Calculated properties

Cu2AuSn2 (P3m1) was studied in r²SCAN+SOC, where its volume equals 18.5 Å³ per atom. strontium fluorotitanate (SrTiF6) (R-3m) ((0001) biaxial strain, ε = -0.75%) was studied in SOGGA, where its volume equals 12.7 Å³ per atom.